{"formula": "Hf2ZrAgN", "sg": "P4/mmm, No. 123", "xc": "r²SCAN", "ε_2 at 0.5 eV excluding the intraband (Drude) term": 0.82, "ε_2 at 0.75 eV excluding the intraband (Drude) term": 6.8, "ε_2 at 1 eV excluding the intraband (Drude) term": 24, "ε_2 at 1.25 eV excluding the intraband (Drude) term": 23, "ε_2 at 1.5 eV excluding the intraband (Drude) term": 19, "ε_2 at 2 eV excluding the intraband (Drude) term": 22}
{"formula": "In5Bi", "sg": "C2/m, No. 12", "xc": "r²SCAN", "In 5s PDOS at E_F (states/eV/In atom)": 0.10, "In 5p PDOS at E_F (states/eV/In atom)": 0.35, "Bi 6s PDOS at E_F (states/eV/Bi atom)": 0.034, "Bi 6p PDOS at E_F (states/eV/Bi atom)": 0.58}
{"formula": "GeRuS", "sg": "Pmn21, No. 31", "xc": "r²SCAN", "average volume per atom [Å^3/atom]": 16}
{"formula": "Cs2HfCl8", "sg": "C2/m, No. 12", "xc": "HSE", "calculated bandgap energy [eV]": 4.1}
{"formula": "NaCo(SO4)F·2H2O", "sg": "P21/m, No. 11", "xc": "r2SCAN+U", "VB1–VB2 splitting in the spin channel of the VBM [eV]": 0.00}
{"formula": "NaTlSnBr6", "sg": "P-31c, No. 163", "xc": "HSE", "calculated lowest direct bandgap [eV]": 2.40, "calculated fundamental gap including spin–orbit effects [eV]": 2.26, "calculated lowest direct bandgap including spin-orbit interaction [eV]": 2.33}
{"formula": "SrZnAs2O7", "sg": "P21/c, No. 14", "xc": "r²SCAN", "3d orbital population per Zn atom (occupied states)": 9.9, "band center ε_3d − E_VBM of occupied Zn states [eV]": -3.83, "4s orbital population per As atom (occupied states)": 0.5, "band center ε_4s − E_VBM of occupied As states [eV]": -8.50, "4p orbital population per As atom (occupied states)": 1.2, "band center ε_4p − E_VBM of occupied As states [eV]": -4.63}
{"formula": "LaCuGa2Al", "sg": "I-4m2, No. 119", "xc": "r²SCAN", "La 5d PDOS at E_F (states/eV/La atom)": 0.49, "La 4f PDOS at E_F (states/eV/La atom)": 0.062, "Cu 3d PDOS at E_F (states/eV/Cu atom)": 0.081, "Ga 4s PDOS at E_F (states/eV/Ga atom)": 0.015, "Ga 4p PDOS at E_F (states/eV/Ga atom)": 0.24, "Al 3p PDOS at E_F (states/eV/Al atom)": 0.13}
{"formula": "LuFeC2", "sg": "Amm2", "xc": "r²SCAN", "μ_0M_s [T]": 0.43, "P(E_F) [%]": -54}
{"formula": "MgCu6In", "sg": "Amm2, No. 38", "xc": "r²SCAN", "real part of the dielectric constant at a wavelength of 633 nm": -17, "imaginary dielectric function ε_2(633 nm)": 5.5}
{"formula": "CrHf3Se6", "sg": "R-3, No. 148", "xc": "r²SCAN", "d_NN(Hf–Se) [angstrom]": 2.67, "d_NN(Cr–Se) [angstrom]": 2.68}
{"formula": "Tl4SiS4", "sg": "Cc, No. 9", "xc": "r2SCAN+rVV10", "stiffness coefficient c11 [GPa]": 31.2, "stiffness coefficient c12 [GPa]": 15.5, "stiffness coefficient c13 [GPa]": 22.9, "stiffness coefficient c22 [GPa]": 34.3, "stiffness coefficient c23 [GPa]": 16.9, "stiffness coefficient c33 [GPa]": 34.1}